Calculated properties

## amorphous SiO2 with 4.1 OH per nm², etch step (*O)3Si(OH) + COF2(g) → (*O)3SiF + COF(OH)(g) (COF2 replacing OH), at a site where one Si atom starts bonded to O at 1.59, O at 1.61, O at 1.64, O at 1.65 Å, 1.45 nm² cell
r2SCAN+rVV10 results
remark: this method missed its lab check on barriers; one patch of a glass that a learned potential made; one site of one small amorphous model; the surface is metastable, as it has a lower form
E(TS) − E(adsorbed state): 1.35 eV
transition-state energy vs. reactants at infinite separation: 0.83 eV
reverse barrier from the adsorbed products: 1.96 eV

## Si(100)-(2×1) passivated with one H per dimer atom (two per dimer), etch step (*Ge)2(*SiH)SiH + HCl(g) → (*Ge)2SiHCl + *SiH2 (HCl breaking the Si-Si dimer bond; Ge in place of two of the site's Si neighbours), 1.18 nm² cell
rev-vdW-DF2//r2SCAN+rVV10 results
remark: r2SCAN+rVV10 missed its lab check on barriers
E(TS) − E(adsorbed state): 1.20 eV
transition-state energy vs. reactants at infinite separation: 1.06 eV
reverse reaction barrier: 1.98 eV
effective barrier, defined as the largest rise from any state to a later state: 1.20 eV